First-principles data

low-density amorphous InGaZnO4 (4.75 g/cm³), O atom (neighbours Zn at 1.85 Å (which has 3 O), Ga at 1.86 Å (4 O), In at 2.19 Å (5 O)), defect-free quenched configuration #1, spectral broadening 1 eV, measured ZnO peak used as the energy calibration standard by r2SCAN with half a core hole (remark: such values missed their lab check; a learned potential made the glass) => peak energy of the O K-edge absorption (5th of 5 peaks) 545.8 eV
Cu65C35 (amorphous), melt-quenched, static structure by PBEsol + Kubo-Greenwood (remark: the same calculation in r2SCAN missed its lab check on glasses; the cells have too few levels near the Fermi level for a sure extrapolation; the true value may be far higher, owing to localization; some light atoms bonded to each other; not fully relaxed; a learned potential made the glass) => residual resistivity 322 μΩ cm
Nb- and N-doped o-HfO2 (Pca2₁), Nb on 12.5% of cation sites and N on 6.25% of anion sites, zero stress, one Hf28Nb4O60N4 SQS supercell, best unconstrained minimum-energy path found for switching 32 f.u. by GGA-PBEsol (remark: not checked against measurements) => switching barrier 58.4 meV per formula unit
alpha-cristobalite SiO2 (101) surface carrying 4.9 × 10¹⁴ single silanols/cm², band of the antisymmetric Si-C stretch of CH3 bonded to Si (mixed with the rock of CH3 bonded to Si; skeletal bend at Si bonded to two C, N and O; one mode per cell) at the reacting site after the step O-H* + SiMe2(NMe2)2 → O-SiMe2(NMe2)* + HNMe2, 1.6 nm² supercell by rev-vdW-DF2 (remark: the product may have lower forms) => mean length of the stretching bonds 1.863 Å
BH2OC(CH3)(CHC(CH3)(O)) adsorbed on Rh(211) by optB88-vdW//rev-vdW-DF2 (remark: the same calculation in rev-vdW-DF2 missed its lab check; some starts fell apart, so it may be short-lived) => adsorption energy (negative if bound) -2.43 eV, formation energy (against BH3(g), H2O(g), CH4(g) and H2(g)) 1.04 eV
C (Fd-3m), B on C's site next to a vacancy of C, charge 0, spin 1/2, about Cs symmetry, nucleus: B with 3 C at 1.55 Å, part of the defect, 2.69 Å from the atom with the most spin by DD-PBE0 on HSE06 geometries (remark: may be spin-contaminated) => isotropic ¹¹B hyperfine coupling a -3.73 MHz, axial ¹¹B hyperfine coupling b (A∥ = a + 2b) -0.71 MHz, quadrupole coupling eQVzz/h of ¹¹B 5.02 MHz, net spin on the atom (in its Voronoi cell) -0.011 electrons
acac adsorbed on Ru(10-11), acac: acetylacetonate by rev-vdW-DF2 => net Bader charge on the adsorbate -1.07 e, work function change on adsorption (one adsorbate per 0.93 nm²) -0.93 eV, highest harmonic wavenumber of the adsorbate 3044 cm-1
a free-standing (-111) film of 5 cation layers cut from monoclinic (P21/c) Hf0.5Zr0.5O2, Hf and Zr in alternate planes, with 3 NH3 taken up on each face per 44 Å² cell by r2SCAN+rVV10 (remark: not checked against measurements; sensitive to the arrangement of H; the k-mesh can miss a band edge) => electron affinity (from the bulk band edge, face with the higher vacuum level) 0.29 eV, electron affinity (from the bulk band edge, face with the lower vacuum level) 0.27 eV
Si2H6* → SiH3SiH2* + H* on Si-terminated HfSi(210) (b < c < a) by optB88-vdW//rev-vdW-DF2 (remark: not checked against measurements) => reaction energy (each species adsorbed separately) -0.40 eV
tetragonal P42/nmc Hf0.5Zr0.5O2, Hf16Zr16O64 SQS supercell, one configuration, matched to the polar phase's (001) plane at -1% biaxial strain, own lowest-energy orientation by r²SCAN (remark: the same calculation in r2SCAN+rVV10 missed its lab check) => energy relative to the polar Pca21 film 57.0 meV per formula unit
the gas-phase dissociative ionization e⁻ + GeO(OH) → GeO⁺ + OH + 2 e⁻ by r2SCAN-D4//ωB97X-D3(BJ) (remark: not checked against measurements) => thermochemical threshold energy at 0 K 12.69 eV
Pt3Ga7 (Im-3m, cubic), r2SCAN-relaxed structure by GGA-PBEsol => product ρλ of resistivity and mean free path (constant mean free path) 17.1 ×10⁻¹⁶ Ω m²